- Sr₂Ag₂Al (Immm): HSE06 (remark: without LO-TO splitting) highest optical phonon frequency at Γ 215 cm⁻¹
- FeGe (Pm-3m): PBEsol frequency of the highest optical mode at Γ in the computed cell 299.3 cm⁻¹
- ordered Mg₀.₅Zn₀.₅KH₃ (Fm-3m): LDA heat of formation -0.36 eV/atom
- Mg₂PdH₄ (I4/mmm): MACE-MPA-0 (machine-learned potential) C44 27.01 GPa, Poisson's ratio (Hill) 0.283, longitudinal acoustic velocity (polycrystalline average) 5.402 km s⁻¹, transverse acoustic velocity vT in polycrystalline form 2.972 km s⁻¹, θD from the mean sound velocity 472.3 K
- Hf₂FeRh (P4/mmm): PBEsol heat of formation -0.60 eV/atom
- Mg2SeTe (R-3m): PBEsol incompressibility 57 GPa
- rutile SnO₂ (P4₂/mnm): DD-r2SCANH computed band gap Eg 3.71 eV; vs experimental value: band gap = 3.7 eV (rutile)
- orthorhombic GeS (Pnma), uniaxial [001] strain of +1.6%: r2SCAN+rVV10 longest S bond length in the first coordination shell 2.442 Å, mean strain normal to the load axis -0.305 %